{"compound": "Cr2Ru5Rh5", "space_group": "Pmmm", "system": "1 + 1 superlattice", "method": "r²SCAN", "heat of formation [eV per atom]": 0.10}
{"compound": "monoclinic LaScPd2InGa", "space_group": "#10", "system": "1 + 1 superlattice", "method": "vdW-DF2", "average DOS within approximately ±0.4 eV of the Fermi level [states/eV per atom]": 0.761}